Calculated properties

| formula | symmetry | functional | remark | magnetic moment per atom [μ_B/atom] |
|---|---|---|---|---|
| AuGeLa | P6$_{3}$mc | r²SCAN | - | 0.0 |
| CuZn2BS4 | I-42m | PBE | - | 0.0 |
| HgSiSrTe$_{4}$ | I222 | r²SCAN | - | 0.0 |
| nickel oxyhydroxide | Pmn2$_{1}$ | r2SCAN+U+rVV10 | - | 0.2 |
| As$_{2}$Cs$_{2}$LaNa | P$\bar{4}$m2 | r²SCAN | - | 0.0 |
| bismuth triiodide | R$\bar{3}$ | PBE | - | 0.0 |
| Cr$_{3}$Ga$_{2}$O$_{8}$ | P1 | r2SCAN+U | - | 0.6 |
| antimony trichloride | Pnma | r2SCAN+rVV10 | - | 0.0 |
| cesium tin iodide | Pnma | PBE | - | 0.0 |
| Cl$_{2}$CsRb | Fm$\bar{3}$m | r2SCAN+rVV10 | - | 0.0 |
| Lu2BeZrO6 | Cmc21 | HSE06 | - | 0.0 |
| MnN$_{4}$V$_{3}$ | Pm$\bar{3}$m | r²SCAN | the magnetic order is undecided | 0.0 |